Formula  Space group  Functional  Shear modulus of elasticity [GPa]  E-modulus [GPa]
Ti2Nb2C3  R-3m  DFT (r2SCAN)  154  382